DFT results

(101) surface of α-cristobalite SiO2 with 4.9 Q³ silanols/nm², band of the bend of CH bonded to two C and Hf (mixed with the C-C stretch of CH bonded to two C and Hf; the 2nd highest in wavenumber of 5 such; 2 modes per cell) at the reacting site after the step O-Hf(C5H5)(NMe2)(OH)* + H2O → O-Hf(C5H5)(OH)2* + HNMe2 (earlier: HfCp(NMe2)3 binds at O-H and loses NMe2 as HNMe2, then H2O replaces the grafted group's NMe2 with OH, releasing HNMe2), in-plane cell area of 1.6 nm² by r2SCAN+rVV10 (remark: such values missed their lab check in r2SCAN+rVV10; the product may have lower forms) => intensity-weighted centroid of the harmonic frequencies 1082 cm^-1